Simulation summary

amorphous InGaZnO4, O atom (neighbours Ga at 1.91 Å (which has 4 O), Ga at 1.94 Å (4 O), In at 2.20 Å (5 O), Zn at 2.24 Å (4 O); 3.59 Å from the defect) at an O vacancy (charge 0; the missing O was bonded to 1 In, 1 Ga and 2 Zn; nearest metals Ga at 1.7 Å, Zn at 1.8 Å, Zn at 2.3 Å, In at 2.4 Å and Zn at 3.2 Å), 1 eV broadening, energy scale calibrated to ZnO's measured peak / r²SCAN with half a core hole (remark: not checked against measurements; a learned potential made the glass) / absolute height of the 1st of 3 peaks in the oxygen K-edge absorption spectrum 1.37 Mb / absolute height of the 2nd of 3 peaks in the oxygen K-edge absorption spectrum 1.18 Mb / σ<sub>peak</sub> (O K-edge XAS, peak 3 of 3) 0.48 Mb
non-crystalline In–Ga–Zn oxide with [In]:[Ga]:[Zn] = 4:2:3, O atom (neighbours In at 2.10 Å (which has 5 O), Zn at 2.13 Å (4 O), In at 2.13 Å (6 O), In at 2.17 Å (5 O)), undefected host, quenched structure no. 3, broadening width 1 eV, energies corrected to reproduce the experimental peak in ZnO / r²SCAN with a full core hole (remark: not checked against measurements; a learned potential made the glass) / absolute height of the 1st of 3 peaks in the oxygen K-edge absorption spectrum 0.98 Mb / absolute height of the 2nd of 3 peaks in the oxygen K-edge absorption spectrum 0.79 Mb / σ<sub>peak</sub> (O K-edge XAS, peak 3 of 3) 0.47 Mb
non-crystalline In–Ga–Zn oxide with [In]:[Ga]:[Zn] = 1:2:1, O atom (neighbours Ga at 1.83 Å (which has 4 O), Zn at 1.99 Å (4 O), In at 2.13 Å (5 O)), quenched configuration 2, free of defects, after an energy-lowering rearrangement, broadening width 1 eV, measured ZnO peak used as the energy calibration standard / LAK with a full core hole on r²SCAN geometries (remark: not checked against measurements; a learned potential made the glass) / absolute height of the 1st of 2 peaks in the oxygen K-edge absorption spectrum 0.75 Mb / absolute height of the 2nd of 2 peaks in the oxygen K-edge absorption spectrum 1.18 Mb
amorphous form of In<sub>2</sub>O<sub>3</sub>, O atom (neighbours In at 2.09 Å (which has 5 O), In at 2.12 Å (5 O), In at 2.21 Å (6 O)), undefected host, quenched structure no. 3, broadening width 1 eV, energies corrected to reproduce the experimental peak in ZnO / r²SCAN with a full core hole (remark: not checked against measurements; a learned potential made the glass) / absolute height of the 1st of 3 peaks in the oxygen K-edge absorption spectrum 0.92 Mb / absolute height of the 2nd of 3 peaks in the oxygen K-edge absorption spectrum 0.85 Mb / σ<sub>peak</sub> (O K-edge XAS, peak 3 of 3) 0.32 Mb
non-crystalline In–Ga–Zn oxide with [In]:[Ga]:[Zn] = 1:3:2, O atom (neighbours Zn at 1.96 Å (which has 5 O), Zn at 2.05 Å (5 O), Zn at 2.05 Å (5 O), In at 2.11 Å (6 O)), undefected host, quenched structure no. 3, broadening width 1 eV, energies corrected to reproduce the experimental peak in ZnO / r²SCAN with a full core hole (remark: not checked against measurements; a learned potential made the glass) / absolute height of the 1st of 3 peaks in the oxygen K-edge absorption spectrum 1.13 Mb / absolute height of the 2nd of 3 peaks in the oxygen K-edge absorption spectrum 0.59 Mb / σ<sub>peak</sub> (O K-edge XAS, peak 3 of 3) 0.76 Mb
amorphous In-Zn mixed oxide with a molar In-to-Zn ratio of 1:3, O atom (of a hydroxyl; neighbours Zn at 2.03 Å (which has 4 O), Zn at 2.04 Å (4 O), Zn at 2.09 Å (4 O); H at 1.003 Å; 1.0 Å from the defect) at interstitial H (charge +1; as a hydroxyl; nearest metals Zn at 2.3 Å, Zn at 2.4 Å, Zn at 2.4 Å, Zn at 2.6 Å and Zn at 2.6 Å), smeared by 1 eV, energy axis anchored to the peak position measured for ZnO / r²SCAN with a full core hole (remark: not checked against measurements; a learned potential made the glass) / O K-edge XANES peak cross-section (only peak) 1.42 Mb
amorphous In-Zn mixed oxide with a molar In-to-Zn ratio of 1:1, O atom (neighbours Zn at 1.98 Å (which has 5 O), Zn at 2.05 Å (4 O), In at 2.08 Å (6 O), In at 2.11 Å (5 O)), undefected host, quenched structure no. 2, broadening width 1 eV, energies corrected to reproduce the experimental peak in ZnO / r²SCAN with half a core hole (remark: not checked against measurements; a learned potential made the glass) / absolute height of the 1st of 3 peaks in the oxygen K-edge absorption spectrum 0.76 Mb / absolute height of the 2nd of 3 peaks in the oxygen K-edge absorption spectrum 0.72 Mb / σ<sub>peak</sub> (O K-edge XAS, peak 3 of 3) 1.28 Mb
amorphous In-Ga mixed oxide with a molar In-to-Ga ratio of 1:1, O atom (neighbours Ga at 1.83 Å (which has 5 O), In at 2.09 Å (6 O), In at 2.24 Å (6 O)), undefected host, quenched structure no. 4, broadening width 1 eV, energies corrected to reproduce the experimental peak in ZnO / r²SCAN with a full core hole (remark: not checked against measurements; a learned potential made the glass) / absolute height of the 1st of 3 peaks in the oxygen K-edge absorption spectrum 0.93 Mb / absolute height of the 2nd of 3 peaks in the oxygen K-edge absorption spectrum 0.91 Mb / σ<sub>peak</sub> (O K-edge XAS, peak 3 of 3) 0.39 Mb
non-crystalline In–Ga–Zn oxide with [In]:[Ga]:[Zn] = 2:2:1, O atom (neighbours Ga at 1.87 Å (which has 4 O), Ga at 1.88 Å (4 O), Zn at 2.10 Å (5 O)), undefected host, quenched structure no. 2, broadening width 1 eV, energies corrected to reproduce the experimental peak in ZnO / r²SCAN with a full core hole (remark: not checked against measurements; a learned potential made the glass) / absolute height of the 1st of 2 peaks in the oxygen K-edge absorption spectrum 1.22 Mb / absolute height of the 2nd of 2 peaks in the oxygen K-edge absorption spectrum 0.95 Mb
non-crystalline In–Ga–Zn oxide with [In]:[Ga]:[Zn] = 2:1:2, O atom (of a hydroxyl; neighbours In at 2.08 Å (which has 4 O), In at 2.15 Å (6 O); H at 0.985 Å; 0.98 Å from the defect) at interstitial H (charge +1; as a hydroxyl; nearest metals Ga at 2.4 Å, In at 2.4 Å, In at 2.7 Å, Zn at 2.8 Å and Zn at 3.0 Å), smeared by 1 eV, energy axis anchored to the peak position measured for ZnO / LAK with a full core hole on r²SCAN geometries (remark: not checked against measurements; a learned potential made the glass) / absolute height of the 1st of 3 peaks in the oxygen K-edge absorption spectrum 0.84 Mb / absolute height of the 2nd of 3 peaks in the oxygen K-edge absorption spectrum 1.16 Mb / σ<sub>peak</sub> (O K-edge XAS, peak 3 of 3) 0.35 Mb
non-crystalline In–Ga–Zn oxide with [In]:[Ga]:[Zn] = 2:1:1, O atom (neighbours Zn at 1.86 Å (which has 3 O), In at 2.19 Å (5 O), In at 2.28 Å (5 O), In at 2.47 Å (6 O); 3.86 Å from the defect) at an O vacancy (charge 0; the missing O was bonded to 3 In and 1 Ga; nearest metals In at 1.5 Å, In at 1.9 Å, Ga at 2.4 Å, In at 2.8 Å and Zn at 3.2 Å), smeared by 1 eV, energy axis anchored to the peak position measured for ZnO / LAK with a full core hole on r²SCAN geometries (remark: not checked against measurements; a learned potential made the glass; includes a lasting rearrangement of the glass) / absolute height of the 1st of 3 peaks in the oxygen K-edge absorption spectrum 1.18 Mb / absolute height of the 2nd of 3 peaks in the oxygen K-edge absorption spectrum 0.68 Mb / σ<sub>peak</sub> (O K-edge XAS, peak 3 of 3) 0.39 Mb
amorphous In-Ga-Zn oxide (In:Ga:Zn = 5:1:3), O atom (neighbours Ga at 1.81 Å (which has 4 O), Zn at 1.92 Å (4 O), In at 2.11 Å (5 O); 2.8 Å from the defect) at an O vacancy (charge 0; the missing O was bonded to 2 In, 1 Ga and 1 Zn; nearest metals Ga at 1.8 Å, In at 2.1 Å, In at 2.1 Å, Zn at 2.5 Å and Ga at 3.5 Å), 1 eV broadening, energy scale calibrated to ZnO's measured peak / LAK with a full core hole on r²SCAN geometries (remark: not checked against measurements; a learned potential made the glass) / absolute height of the 1st of 3 peaks in the oxygen K-edge absorption spectrum 0.64 Mb / absolute height of the 2nd of 3 peaks in the oxygen K-edge absorption spectrum 0.69 Mb / σ<sub>peak</sub> (O K-edge XAS, peak 3 of 3) 1.04 Mb
amorphous In-Ga mixed oxide with a molar In-to-Ga ratio of 3:1, O atom (neighbours Ga at 1.83 Å (which has 4 O), In at 2.09 Å (5 O), In at 2.15 Å (5 O); 3.02 Å from the defect) at an O vacancy (charge 0; the missing O was bonded to 3 In and 1 Ga; nearest metals Ga at 1.5 Å, In at 1.8 Å, In at 2.4 Å, In at 3.3 Å and Ga at 3.3 Å), smeared by 1 eV, energy axis anchored to the peak position measured for ZnO / LAK with a full core hole on r²SCAN geometries (remark: not checked against measurements; a learned potential made the glass) / absolute height of the 1st of 2 peaks in the oxygen K-edge absorption spectrum 0.76 Mb / absolute height of the 2nd of 2 peaks in the oxygen K-edge absorption spectrum 0.91 Mb
non-crystalline In–Ga–Zn oxide with [In]:[Ga]:[Zn] = 1:1:2, O atom (neighbours Ga at 1.85 Å (which has 4 O), In at 2.08 Å (5 O), In at 2.19 Å (4 O); 3.57 Å from the defect) at an O vacancy (charge 0; the missing O was bonded to 1 In, 1 Ga and 2 Zn; nearest metals Zn at 1.6 Å, In at 1.9 Å, Zn at 2.3 Å, Ga at 2.5 Å and Zn at 3.2 Å), smeared by 1 eV, energy axis anchored to the peak position measured for ZnO / LAK with a full core hole on r²SCAN geometries (remark: not checked against measurements; a learned potential made the glass; it may ionize in a larger cell; includes a lasting rearrangement of the glass) / absolute height of the 1st of 3 peaks in the oxygen K-edge absorption spectrum 1.10 Mb / absolute height of the 2nd of 3 peaks in the oxygen K-edge absorption spectrum 0.82 Mb / σ<sub>peak</sub> (O K-edge XAS, peak 3 of 3) 0.35 Mb
amorphous Ga2O3, O atom (neighbours Ga at 1.82 Å (which has 4 O), Ga at 1.88 Å (5 O), Ga at 1.97 Å (6 O)), defect-free, quenched sample 2, 1 eV broadening, energy scale calibrated to ZnO's measured peak / LAK with a full core hole on r²SCAN geometries (remark: not checked against measurements; a learned potential made the glass) / absolute height of the 1st of 2 peaks in the oxygen K-edge absorption spectrum 1.38 Mb / absolute height of the 2nd of 2 peaks in the oxygen K-edge absorption spectrum 0.83 Mb
non-crystalline In–Ga–Zn oxide with [In]:[Ga]:[Zn] = 10:1:1, O atom (neighbours In at 2.12 Å (which has 6 O), In at 2.19 Å (6 O), In at 2.20 Å (6 O)), undefected host, quenched structure no. 1, broadening width 1 eV, energies corrected to reproduce the experimental peak in ZnO / r²SCAN with a full core hole (remark: not checked against measurements; a learned potential made the glass) / absolute height of the 1st of 3 peaks in the oxygen K-edge absorption spectrum 0.98 Mb / absolute height of the 2nd of 3 peaks in the oxygen K-edge absorption spectrum 0.69 Mb / σ<sub>peak</sub> (O K-edge XAS, peak 3 of 3) 0.52 Mb